Simulation summary

Ag3Ga3Se8Si (#81), wavelength: 589 by HSE06 with independent particles → independent-particle optical dielectric constant from the HSE06 band structure 6.30